Simulation summary

Hf2V3Fe (10-10) [#194], 8.9 Å thick layer | HSEsol | vacuum work function 3.5 eV
Au8Sb (110) [#139], 12.6 Å thick layer | HSE06 | density of electronic states g(E) within roughly 0.2 eV on either side of the Fermi level 0.306 states/eV per atom
Cu3SbSe4 [#215], point defect As_Sb, substitution level 1/4 | r²SCAN | density of electronic states g(E) within roughly 0.4 eV on either side of the Fermi level 0.415 states/eV per atom
Hf3Zr3CN3 [#1], neutral point defect Hf_Zr (next to 2 C and 4 N), 30-atom host supercell, chemical potentials taken from the elemental phases | PET-OMAD-S (machine-learned potential) | formation enthalpy 0.1 eV
ordered Ta0.75Nb0.25Pt2 [#71] | r²SCAN | mean atomic volume 16 Å3/atom
YGaF6 [Fm-3m], (001) surface, 16.2 Å film | r2SCAN+D3(BJ)-ATM | computed band gap Eg 6.0 eV
LiN3 (lithium azide) [#166], point defect O_N (1-fold site), substitution level 1/24 | MACE-MPA-0 (machine-learned potential) (remark: doubtful: the cell's symmetry or starting geometry may have kept it from a lower structure) | energy of substitution -0.5 eV
VMo3Ge5Si3 [#6], point defect Sn_Ge (site 1 of 5), substitution level 1/10 | PBEsol | energy of substitution 0.7 eV
ordered Mg0.4Cd0.6Te (100) [#5], 10.2 Å thick layer | r²SCAN | EA 3.9 eV
AuGaSe2 (010) [#33], 4.3 Å thick layer | v2-sregTM | EA 3.9 eV
Ba2Au3Si [#25] | r2SCAN+rVV10 | density of electronic states g(E) within roughly 0.4 eV on either side of the Fermi level 0.518 states/eV per atom
CrRh2Te4 (001) [#12], 11.8 Å thick layer | HISS | vacuum work function 5.1 eV
BeCN2 [I-42d], (110) surface, 13.6 Å film | r2SCAN+D4 | IP 6.8 eV
Cs2AgVS4 [Fddd], Ti substituting for V, 1 in 4 | PBEsol | cell length a 5.756 Å | b lattice parameter 13.88 Å | c lattice constant 24.16 Å | avg. dopant–NN distance (4 neighbors) 2.261 Å | relative change in volume per atom 0.899 %
TiGe (001) [#63], 9.2 Å thick layer | r²SCAN | density of electronic states g(E) within roughly 0.2 eV on either side of the Fermi level 0.382 states/eV per atom
Sr2Ir3AgGa4 [#21], point defect Al_Ga (site 3 of 3), substitution level 1/12 | r²SCAN | density of electronic states g(E) within roughly 0.4 eV on either side of the Fermi level 0.442 states/eV per atom
BaAgAsTe3 (110) [#11], 11.6 Å thick layer | r²SCAN | IP 4.2 eV
Ti2Mo [#139], point defect Zr_Ti, substitution level 1/18 | r2SCAN+SOC | energy of substitution 0.2 eV
CrAl12 [Im-3], (001) surface, 11.2 Å film | r²SCAN (remark: doubtful: a missing or small moment may come from starting with too little spin, or none) | surface energy γ 1.3 J m⁻²
Al2MoO6 [#136], point defect Ta_Mo, substitution level 1/4 | r²SCAN | energy of substitution -1.9 eV
Ti4MoAl3 [#123], neutral point defect Al_Mo, periodic cell with 32 atoms | r²SCAN | density of electronic states g(E) within roughly 0.4 eV on either side of the Fermi level 0.786 states/eV per atom
Sc2Al3Ge2, slab cut parallel to the (100) plane, roughly 10 angstroms thick, using the ordered phase's crystallographic axes, outermost aluminum atoms replaced by magnesium | PBEsol | vacuum work function 3.4 eV
Hf2VZn (110) [#123], 6.9 Å thick layer | PBEsol (remark: doubtful) | surface energy γ 2.0 J m⁻²
ordered Cd0.4Zn0.6S0.2Se0.8 [#160], point defect Ga_Cd (next to 3 S and 1 Se), substitution level 1/8 | r²SCAN | computed largest gap near EF 1.047 eV | computed HOMO-LUMO gap 0.000 eV